Calculated properties

## half-Heusler TiIrAs, (110)-oriented surface, 8.3 Å film
HSE06 hybrid DFT results
remark: doubtful: it includes the strain energy of another functional's geometry
E_surf: 1.95 J m⁻²

## Sr₂AgGa (P4/mmm, tetragonal), (110)-oriented surface, 10.8 Å film
PET-OMat-S (machine-learned potential) results
E_surf: 0.37 J m⁻²

## ordered CdS₀.₅Se₀.₅ (P3m1, trigonal), (112̄0)-oriented surface, 6.3 Å film
DFT-LDA results
remark: doubtful: it includes the strain energy of another functional's geometry
E_surf: 0.45 J m⁻²

## MnP-type WP (Pnma), (010) surface, 4.8 Å film
rMS-RPBEl results
remark: doubtful: it includes the strain energy of another functional's geometry
E_surf: 2.04 J m⁻²

## ZrTi2Fe3 (P4/mmm), (110) surface, 4.2 Å film
EAM (force field) results
E_surf: 2.03 J m⁻²

## YRu₄Sn₆ (I4̄2m, tetragonal), (001)-oriented surface, 4.9 Å film
HSE06 hybrid DFT results
remark: doubtful: it includes the strain energy of another functional's geometry
E_surf: 1.58 J m⁻²

## EuNiGe₃ (I4mm, tetragonal), (100)-oriented surface, 4.3 Å film
GGA-PBEsol results
E_surf: 1.05 J m⁻²

## CrRu₅ (Cm, monoclinic), (010)-oriented surface, 8.0 Å film
HSE06 hybrid DFT results
remark: doubtful: it includes the strain energy of another functional's geometry
E_surf: 3.43 J m⁻²

## Pt₄Ni₃Ga (I4/mmm, tetragonal), (100)-oriented surface, 3.8 Å film
r2SCAN meta-GGA results
E_surf: 2.05 J m⁻²

## Ga₄AlN₂As₃ (R3m, rhombohedral), (112̄0)-oriented surface, 5.5 Å film
HISS results
remark: doubtful: it includes the strain energy of another functional's geometry
E_surf: 0.47 J m⁻²

## CaScZnGa (F4̄3m, cubic), (110)-oriented surface, 7.3 Å film
PET-OMat-S (machine-learned potential) results
E_surf: 0.78 J m⁻²

## Sc₄FeCo₃ (I4/mmm, tetragonal), (100)-oriented surface, 4.3 Å film
PET-OMat-S (machine-learned potential) results
E_surf: 1.33 J m⁻²

## Ba₂Cu₃O₅ (Cmmm, orthorhombic), (100)-oriented surface, 4.0 Å film
DFT-LDA results
remark: doubtful: it includes the strain energy of another functional's geometry
E_surf: 1.11 J m⁻²

## NbRhNi2 (Pmmn), (001) surface, 4.6 Å film
r2SCAN meta-GGA results
E_surf: 2.68 J m⁻²

## FeCo2Al3 (P4/mmm), (101) surface, 8.0 Å film
r2SCAN meta-GGA results
remark: doubtful: the cells may be in different spin or electronic states, so their differences needn't come from the stated change
E_surf: 2.29 J m⁻²

## SrSnS₂F (P4/nmm, tetragonal), (100)-oriented surface, 3.9 Å film
r2SCAN meta-GGA results
E_surf: 0.50 J m⁻²

## Ga3AlN2P2 (R3m), (11-20) surface, 7.0 Å film
DFT-LDA results
remark: doubtful: it includes the strain energy of another functional's geometry
E_surf: 0.72 J m⁻²

## Cu₂GeS₂Se (Imm2, orthorhombic), (010)-oriented surface, 11.2 Å film
GGA-PBEsol results
E_surf: 0.43 J m⁻²

## SrRu₂O₆ (P6₃/mcm, hexagonal), (101̄1)-oriented surface, 8.3 Å film
WC results
remark: doubtful: it includes the strain energy of another functional's geometry
E_surf: 1.01 J m⁻²

## Y3RuAl3Sn2 (P-62m), (10-10) surface, 6.2 Å film
vdW-DF2 results
remark: doubtful: it includes the strain energy of another functional's geometry
E_surf: 0.85 J m⁻²

## LaIrO₄ (P2₁/c, monoclinic), (001)-oriented surface, 3.7 Å film
MACE-MPA-0 (machine-learned potential) results
E_surf: 0.89 J m⁻²

## Au₂GaSb (I4̄2d, tetragonal), (110)-oriented surface, 9.6 Å film
PET-OMat-S (machine-learned potential) results
remark: doubtful: the cell's symmetry or starting geometry may have kept it from a lower structure
E_surf: 0.32 J m⁻²

## SrCuGe (P63/mmc), (11-20) surface, 4.1 Å film
PET-OMat-S (machine-learned potential) results
E_surf: 0.83 J m⁻²

## Y₆FeSn₂ (P6̄2m, hexagonal), (101̄0)-oriented surface, 13.9 Å film
GGA-PBEsol results
E_surf: 1.16 J m⁻²

## InGa₅N₆ (C2, monoclinic), (100)-oriented surface, 14.6 Å film
GGA-PBEsol results
E_surf: 1.83 J m⁻²

## HfAuIn (P6̄m2, hexagonal), (112̄0)-oriented surface, 4.7 Å film
r²SCAN+rVV10 results
E_surf: 1.36 J m⁻²

## Sr₅Ca₂ (C2/c, monoclinic), (001)-oriented surface, 15.9 Å film
GGA-PBEsol results
E_surf: 0.50 J m⁻²

## Sr2P (Fd-3m), (001) surface, 12.5 Å film
r2SCAN meta-GGA results
E_surf: 0.45 J m⁻²

## Hf₂MnB₂ (P4/mbm, tetragonal), (101)-oriented surface, 7.3 Å film
HSE06 hybrid DFT results
remark: doubtful: it includes the strain energy of another functional's geometry
E_surf: 2.72 J m⁻²

## InAlAsSb (R3m, rhombohedral), (112̄0)-oriented surface, 8.6 Å film
HISS results
remark: doubtful: it includes the strain energy of another functional's geometry
E_surf: 0.55 J m⁻²

## CaBi (P6₃/mmc, hexagonal), (101̄0)-oriented surface, 8.4 Å film
r2SCAN meta-GGA results
E_surf: 0.52 J m⁻²

## In₂TeMoO₈ (Cmmm, orthorhombic), (010)-oriented surface, 3.5 Å film
r2SCAN meta-GGA results
E_surf: 0.82 J m⁻²